{"compound": "GdAl3C3", "space_group": "P6_3/mmc, hexagonal", "method": "r2SCAN meta-GGA", "resistivity times mean free path along worst axis [×10⁻¹⁶ Ω m²]": 307, "spin polarisation of current [%]": 100}
{"compound": "Nb3TeBr3Cl4", "space_group": "P3m1, trigonal", "method": "r²SCAN+rVV10", "hole mass (in the ab plane) [m_e]": 12, "hole mass (along c) [m_e]": 9.3}
{"compound": "Mo5B3", "space_group": "I4/mcm, tetragonal", "method": "r2SCAN meta-GGA", "formation energy [eV/atom]": -0.4}
{"compound": "Rh3Pt3Sn2", "space_group": "Pmmm, orthorhombic", "method": "r2SCAN meta-GGA", "states at Fermi level with spin-orbit coupling [per eV per atom]": 0.57}
{"compound": "MgNiRhGe", "space_group": "F-43m, cubic", "method": "r2SCAN meta-GGA", "interband ε2 (0.5 eV)": 41, "interband ε2 (0.75 eV)": 16, "interband ε2 (1 eV)": 11, "interband ε2 (1.25 eV)": 10, "interband ε2 (1.5 eV)": 9.9, "interband ε2 (2 eV)": 12}
{"compound": "Mg2RhP", "space_group": "Amm2, orthorhombic", "method": "r2SCAN meta-GGA", "nearest neighbours (Rh–P) [Å]": 2.26, "nearest neighbours (Mg–P) [Å]": 2.67}
{"compound": "FeSb3(PO4)6", "space_group": "R3, rhombohedral", "method": "HSE06 hybrid DFT", "calculated least direct gap [eV]": 4.70, "calculated band gap with spin-orbit coupling [eV]": 4.65}
{"compound": "Y2RhPd", "space_group": "P4/mmm, tetragonal", "method": "r2SCAN meta-GGA", "resistivity times mean free path along worst axis [×10⁻¹⁶ Ω m²]": 14.6}
{"compound": "marrite (AgPbAsS3)", "method": "r2SCAN meta-GGA", "calculated least direct gap [eV]": 1.58, "calculated band gap with spin-orbit coupling [eV]": 1.38}
{"compound": "Y2OSe2", "space_group": "Ibam, orthorhombic", "method": "r2SCAN meta-GGA", "formation energy [eV/atom]": -2.8}
{"compound": "CsTiSnBr6", "space_group": "C2, monoclinic", "method": "r²SCAN+U+rVV10 shifted to the HSE06 gap", "calculated onset above band gap [eV]": 0.01, "onset of direct absorption at 10 per μm [eV]": 3.50, "direct absorption at 589 nm [per μm]": 0.00, "efficiency of an ideal solar cell 0.5 μm thick by direct absorption [%]": 11.4}
{"compound": "Sc6TeSe2S3", "space_group": "C2/m, monoclinic", "method": "r2SCAN meta-GGA", "mean Bader charge (Sc) [e]": 1.58, "mean Bader charge (Te) [e]": -1.32, "mean Bader charge (Se) [e]": -1.44, "mean Bader charge (S) [e]": -1.76}